Simulation summary

At the r2SCAN+rVV10 shifted to the HSE06 gap level, AlCl4 [P-1] shows a static refractive index n(0) of 1.69, an ion-clamped dielectric constant of 2.85, an index of refraction at 589 nm of 1.71, a static electronic birefringence of 0.189, a birefringence at a wavelength of 589 nm of 0.211 and a ν<sub>d</sub> of 41.